First-principles data

Crystal & Space group & Method & Mean density of states in a window of roughly ±0.4 eV centred on EF [states/eV per atom] & Hill shear modulus [GPa] & Young's modulus (Voigt–Reuss–Hill average) [GPa] & Highest phonon frequency at q = 0 for the cell used in the calculation [cm⁻¹] & Mixing enthalpy with respect to P4/mmm Sr₃Zn and P4/mmm Ba₃Zn [meV/atom] & ν (Hill average) \\
\hline
tetragonal Ba₅SrZn₂ & I4/mmm, tetragonal & GGA-PBEsol & 1.204 & 9.96 & 24.13 & 104.3 & -1.667 & 0.211 \\